Simulation summary

| crystal | symmetry | system | theory | remark | result |
|---|---|---|---|---|---|
| Au3NbSe4 | P-43m | - | HSE | - | electron effective mass 0.26 m_e |
| Ga2Sb | P63/mmc | +2.4% strain along [0001], no Poisson relaxation | HSE | - | density of states N(E) averaged over approximately EF ± 0.2 eV 0.312 states/eV per atom; uniaxial stress σ (positive in tension) 2.457 GPa |
| Sc2GeSe4 | C2/m | - | DFT-LDA | without LO-TO splitting | highest Γ-point phonon frequency 283 cm⁻¹ |
| ScIrCoGa | F-43m | - | HSE | without LO-TO splitting | highest Γ-point phonon frequency 302 cm⁻¹ |
| AuCuIn4 | P4/mmm | (110)-plane biaxial strain: -0.5% | GGA-PBEsol | - | V/N 22 Å³ per atom |
| CaAg4P2 | Cmmm | +1.6% biaxial strain in the (001) plane | r²SCAN | - | V/N 19 Å³ per atom |
| ordered Cd0.75Zn0.25S | I-42m | - | Stillinger-Weber (force field) | without LO-TO splitting | highest Γ-point phonon frequency 426 cm⁻¹ |
| AsTeS | C2/m | - | GGA-PBEsol | doubtful | a-axis lattice constant 15.34 Å |
| SrRhO6I | P312 | - | BLYP | - | V/N 16 Å³ per atom |
| Sr2Zn4GaSnGe2 | Amm2 | - | HSE | - | ΔHf -0.4 eV atom⁻¹ |
| Cs2NiPdCoS4 | C2/m | - | MACE-MPA-0 (machine-learned potential) | doubtful: it relaxed to a cell whose proportions differ from the given one's by over 8% | bulk modulus B 18 GPa |
| RbIF | I4/mmm | - | AM05 | - | V/N 31 Å³ per atom |
| Rh5Cd | P4/mmm | -1.2% axial strain in the [110] direction | r²SCAN | - | lowest optical phonon frequency at Γ (imaginary shown as negative) 78.96 cm⁻¹ |
| RuWP2 | P63/mmc | - | HSE | - | calculated bandgap 0.0 eV |
| TiTa2V3N6 | P3m1 | lattice parameters set to TiTa2Nb3N6 values | r²SCAN | - | density of states N(E) averaged over approximately EF ± 0.4 eV 0.231 states/eV per atom; degree of spin polarisation around EF -26.83 %; largest on-site spin moment 0.578 μB |
| MnHgCl2 | C2/m | (010)-plane biaxial strain: +1.6% | HSE | doubtful: it relaxed to a cell whose proportions differ from the given one's by over 8% | V/N 32 Å³ per atom |